First-principles data

DFT (r2SCAN) run on amorphous In-Zn oxide (In:Zn = 1:5), O atom (bonded to 4 Zn; 3.04 Å from the defect) at interstitial H (charge -1; as H on metal; nearest metals Zn at 1.7 Å, Zn at 1.9 Å, In at 2.5 Å, Zn at 2.6 Å and Zn at 2.7 Å) (remark: not checked against measurements; a learned potential made the glass; usually not the lowest form at this charge; without the cell's charged background, about 0.2 eV higher per unit of positive charge; with the core hole its sign may differ) finished: initial-state ΔBE(O 1s) vs. the O mean in the defect-free film = 0.22 eV, initial-state O 1s core-level shift (CLS) from the same atom's binding energy in the pristine structure = -0.02 eV
PBE0-D3(BJ) run on gas-phase reaction Al(CH3CH(CH2)CH3)2Cl → Al(CH3CH(CH2)CH3)(CH3CHCH2)Cl + CH3 (remark: not checked against measurements) finished: enthalpy change for the reaction at 298 K = 310.0 kJ mol⁻¹, molar reaction entropy at 298 K, 1 bar = 172 J/(mol K)